DFT results

At the one-shot HSE06 on r²SCAN+rVV10 orbitals and geometries level, a freestanding (001)-oriented monoclinic ZrO₂ (P21/c) thin film with a thickness of 6 cation layers (2×1 cell, bare, 2 Gd_Zr + 1 V_O per 54 Å² cell, dopants in the second cation layer) (remark: the same calculation in r2SCAN+rVV10 missed its lab check; includes a lasting rearrangement of the host; includes the doped film's leaving its phase with the dopants in the middle) shows an energy of segregation from the middle of the film (negative if exothermic) of -0.340 eV per Gd.